ordered AlP0.75As0.25 (Pmm2) by HSE06 (remark: without LO-TO splitting) → highest-frequency Γ mode without LO–TO splitting 444 cm-1
SrRu2P2 (I4/mmm) by LAK (remark: doubtful: it includes the strain energy of another functional's geometry) → formation energy -1.0 eV atom⁻¹